According to r2SCAN+rVV10, the (311) facet of Sc2OsAu intermetallic (Fm-3m) has a work function φ of 3.57 eV.

At the DFT-r2SCAN level, the (101) facet of MnPd7Ge2 (manganese palladium germanide) (I4/mmm) shows a work function φ of 4.54 eV.

At the DFT-r2SCAN level, the (100) facet of ScPtGe (scandium platinum germanide) (Pnma) shows a work function φ of 2.92 eV.

According to DFT-r2SCAN, the (110) facet of SrPt5Si2 (strontium platinum silicide) (Immm) has a work function φ of 3.92 eV.

At the DFT-r2SCAN level, the (101) facet of Ta4NiB (tantalum nickel boride) (P4/mcc) (non-spin-polarized) shows a work function φ of 4.04 eV.

According to r2SCAN+rVV10, MnGe2Se4(0001) surface (R-3m) has a work function φ of 5.17 eV.

According to DFT-r2SCAN, Zr5Sb3N(0001) surface (P6_3/mcm) has a work function φ of 3.23 eV.

According to DFT-r2SCAN, the (103) facet of ScTi2N2 (scandium titanium nitride) (Immm) has a work function φ of 3.05 eV.

At the DFT-r2SCAN level, the (104) facet of Mg4AuHg3 intermetallic (P4/mmm) shows a work function φ of 4.01 eV.

At the r2SCAN+rVV10 level, the (01-15) surface of Cu2MoBr6 (R-3) shows a work function φ of 5.98 eV.

According to DFT-r2SCAN, the (101) surface of Nb2C (Pnma) has a work function φ of 3.63 eV.

According to DFT-r2SCAN, the (110) facet of Pr2CdSi2 (praseodymium cadmium silicide) (P4/mbm) has a work function φ of 3.49 eV.

At the DFT-r2SCAN level, the (0001) facet of Co3In2 intermetallic (R-3m) shows a work function φ of 4.48 eV.

According to r2SCAN+rVV10, the (311) facet of Sc2RuAg intermetallic (Fm-3m) has a work function φ of 3.51 eV.

At the DFT-r2SCAN level, the (211) facet of NbNi2 intermetallic (Fd-3m) shows a work function φ of 4.44 eV.

At the DFT-r2SCAN level, the (110) surface of Ti3Ga2N (P4132) shows a work function φ of 4.04 eV.

At the DFT (LDA) level, the (10-12) facet of Ti4AlC3 (titanium aluminum carbide) (P6_3/mmc) shows a work function φ of 3.83 eV.

According to r2SCAN+rVV10, the (101) facet of Ba2MgAl7 intermetallic (C222) has a work function φ of 3.58 eV.

According to DFT-r2SCAN, the (221) facet of Zr8N5 (zirconium nitride) (C2/m) has a work function φ of 3.68 eV.

At the DFT-r2SCAN level, B2 YIn(110) surface (Pm-3m) shows a work function φ of 3.67 eV.

At the DFT-r2SCAN level, the (113) facet of TiCo4Be3 intermetallic (P4/mmm) (non-spin-polarized) shows a work function φ of 4.34 eV.

At the DFT-r2SCAN level, the (0001) facet of Ta8Ir intermetallic (R-3) shows a work function φ of 3.77 eV.

According to DFT-r2SCAN, the (100) facet of Sr2NiNbO6 (strontium nickel niobium oxide) (I4/m) has a work function φ of 5.63 eV.

According to DFT-r2SCAN, the (10-10) facet of Ti2PdN (titanium palladium nitride) (P6_3/mmc) has a work function φ of 4.06 eV.